Simulation summary

crystal & symmetry & case & functional & remark & result \\
\hline
zincblende aluminum arsenide & No. 216 & magnesium on the aluminum site (Mg_Al), 1 in 16 & PBEsol & - & lattice constant a 5.702 Å; mean distance from the doped site to its 4 nearest neighbours 2.566 Å; change in volume per atom 0.910 % \\
NbAl & No. 65 & zinc on the aluminum site (Zn_Al) (site 2 of 2), 8.33% Zn & vdW-DF-C09 & - & density of states within about 0.4 eV of the Fermi level 0.539 states/eV per atom \\
(11-20)-oriented zinc silicon nitride surface & No. 160 & 9.3 Å film & PBE & - & theoretical smallest direct gap 1.159 eV \\
nickel(II) telluride & - & (11-20) surface slab, about 8 Å thick, with Se for the outermost Te & PBEsol & - & work function 4.9 eV \\
(11-20)-oriented Si2CGe surface & No. 156 & 5.1 Å film & PBE & - & work function 4.7 eV \\
Ge2SiN4 & No. 9 & neutral vacancy on the nitrogen sublattice (V_N) (site 2 of 4), 28-atom cell, from the pure elements & LDA & doubtful: it includes the strain energy of another functional's geometry & formation energy 3.8 eV \\
silicon nitride & - & (0001) surface slab, about 7 Å thick & HSE06@PBE & - & theoretical band gap 3.3 eV \\
Ge5Si3 & R3m & P substituting for Si (site 1 of 3), 1 in 12 & GFN1-xTB (tight binding) & - & theoretical gap between filled and empty levels 0.000 eV \\
B3N2As & No. 8 & beryllium on the boron site (Be_B) (3-fold site), 1 in 18 & PBE & - & substitution energy 0.6 eV \\
(11-20)-oriented ordered PbSe0.5Te0.5 surface & No. 166 & 6.7 Å film & PBEsol & - & surface energy 0.5 J/m2 \\
zirconium monotelluride & No. 187 & - & r2SCAN & - & density of states within about 0.4 eV of the Fermi level 0.228 states/eV per atom \\
(11-20)-oriented ordered In0.2Ga0.4Al0.4As surface & No. 160 & 6.2 Å film & PBE & - & mean distance to the nearest neighbour 2.491 Å; distance between the film's outermost nuclei 4.931 Å; shortest distance between two atoms 2.448 Å \\
Sb4Se3S3 & P2/m & - & LDA & - & volume 24 Å³/atom \\
orthorhombic NiGe & Pnma & (100) surface, 8.0 Å film & PBEsol & - & mean distance to the nearest neighbour 2.347 Å; distance between the film's outermost nuclei 7.196 Å; shortest distance between two atoms 2.308 Å \\
ordered Zn0.75Cd0.25S & No. 215 & - & PBEsol & - & density 4.425 g/cm³; mean distance to the nearest neighbour 2.353 Å; lattice constant a 5.473 Å; mean distance from Cd to its 4 nearest neighbours 2.487 Å; mean distance from Zn to its 4 nearest neighbours 2.333 Å \\
AlIn2Ga3P6 & Cm & - & PBEsol & doubtful & mean electron effective mass 0.23 m_e \\